DFT results

| crystal | symmetry | case | functional | result |
|---|---|---|---|---|
| In5PAs2Sb2 | #44 | Al_In center (next to 2 P and 2 Sb), 20% Al substitution | LDA | theoretical gap between the highest occupied and lowest unoccupied levels 0.000 eV |
| Cs5Br3I2 | #12 | S_I center, site fraction 1/6 | DD-r2SCANH | theoretical gap between the highest occupied and lowest unoccupied levels 4.427 eV; net magnetic moment of the simulation cell (spin only) 1 μ_B; largest atomic spin magnetic moment 0.513 μ_B |
| WMoSSe3 | #187 | neutral Se_W center (next to 6 S), 36-atom supercell | TM | theoretical gap between the highest occupied and lowest unoccupied levels 0.000 eV |
| BaAlSiF | #129 | - | LDA | theoretical gap between the highest occupied and lowest unoccupied levels 0.000 eV |